r2SCAN+rVV10 run on bare, distorted (100) surface of cubic TaN, surface N atom (bonded to 4 Ta, and to Si of the adsorbate; 0.3 Å above the adsorbate-free surface's top heavy atom) beside intact adsorbed Si2Cl6, coverage 0.65 per nm² (remark: the thin slab distorts; the surface is metastable, as it has a lower form; partly dissociated, with a bond stretched by over 18%) finished: minimum N–Ta bond length = 2.19 angstrom, longest N–Ta bond length = 2.25 angstrom, substrate–adsorbate bond distance d(N–Si) = 1.78 angstrom